| formula | method | remark | adsorption energy at the step's foot, from the free atom (negative if bound) [eV] |
|---|---|---|---|
| Ta/Al(100), single adatom at a close-packed step | RPBE | the same calculation in r2SCAN+rVV10 missed its lab check on metal adatoms; the adatom is metastable, as it's lower once it enters or rearranges the surface | -5.178 |
| a single Ni adatom at a B step (with a triangular microfacet) of Hf(0001) | r2SCAN+rVV10 | this method missed its lab check on metal adatoms; the slab's magnetism may be an artefact | -5.421 |
| single Zn adatom at a type-A step edge (square microfacet) of Os(0001) | DFT (PBEsol) | the same calculation in r2SCAN+rVV10 missed its lab check on metal adatoms | -2.866 |
| Nb/Au(100), single adatom at a close-packed step | r2SCAN+rVV10 | this method missed its lab check on metal adatoms; a lower site may have been missed; the adatom is metastable, as it's lower once it enters or rearranges the surface | -4.826 |
| adsorbed Ti monomer at a type-B step (triangular microfacet) on Ru(0001) | r2SCAN+rVV10 | this method missed its lab check on metal adatoms; the slab's magnetism may be an artefact | -6.206 |
| Au/Ta(110), single adatom at a close-packed step | r2SCAN+rVV10 | this method missed its lab check on metal adatoms; the slab's magnetism may be an artefact | -5.059 |
| single Al adatom at a type-A step edge (square microfacet) of Ti(0001) | DFT (PBEsol) | the same calculation in r2SCAN+rVV10 missed its lab check on metal adatoms | -4.473 |
| a single Al adatom at a B step (with a triangular microfacet) of Ag(111) | r2SCAN+rVV10 | this method missed its lab check on metal adatoms; the adatom is metastable, as it's lower once it enters or rearranges the surface | -3.658 |